DFT results

RPBE ΔSCF on r2SCAN+rVV10 geometries predicts that a Ru atom (in C8H10O2Ru; bonded to 6 C, and to 2 Al of the surface) of reacted tricarbonyl(2,3-dimethylbutadiene)ruthenium (split into C8H10O2Ru (on Al and Ru) and CO (on Ru)) on bare RuAl (110) substrate (coverage 1.00 × 10¹⁴ cm⁻²) (remark: its lab check passed, but had no case like this; other products may be lower; less sure for a transition metal in a compound) has a Ru 3d5/2 core-level shift with respect to the substrate line of 1.07 eV.